Simulation summary

| Compound | System | Theory | Minimum non-bonding separation of adsorbate H from surface O [angstrom] | Largest Δr(Zr–C) upon adsorption [angstrom] | Largest Δr(Zr–N) upon adsorption [angstrom] |
|---|---|---|---|---|---|
| ZrCp(NMe2)3 adsorbed on bare α-quartz SiO2(0001), closed by siloxane bridges | molecular adsorption, coverage 0.70 nm⁻² | r2SCAN+rVV10 | 2.45 | -0.039 | 0.026 |